DFT results

Q: What does r²SCAN+U give for U₂O₂Cl₅ (Cmmm)?
A: The shear modulus is 19.3 GPa, the Young's modulus is 51.0 GPa, the Poisson ratio is 0.32, the density is 4.70 g/cm³, the hydrostatic bulk modulus is 40.4 GPa and the universal anisotropy index is 17.

Task: estimate the r²SCAN+U+rVV10 result for Tl₂AgCrBr₆ (P2₁/c).
Answer: volume 28.4 Å³ per atom

Q: What does r²SCAN+rVV10 give for AlCl₄ (C2/m)?
A: The electron mass (at 2° from a) is 0.57 m_e and the electron mass (at 2° from the normal to the ab plane) is 12 m_e.

Task: estimate the r²SCAN result for LaAuSn (P6₃/mmc).
Answer: electrons per atom (filled shells, La 5d) 2.0, band centre from the Fermi level (filled shells, La 5d) -2.67 eV, electrons per atom (filled shells, La 4f) 0.2, band centre from the Fermi level (filled shells, La 4f) -1.83 eV, electrons per atom (filled shells, Au 5d) 9.6 and band centre from the Fermi level (filled shells, Au 5d) -5.15 eV